Simulation summary

Q: What does r2SCAN give for Zn5Ni5CdCa (P3m1, No. 156) (remark: doubtful: the cell and its end members may not have kept one structure)?
A: The ΔH_mix relative to Ca2Ni5Zn5 (P-3m1) and Cd2Ni5Zn5 (P-3m1) is 2.854 meV atom⁻¹.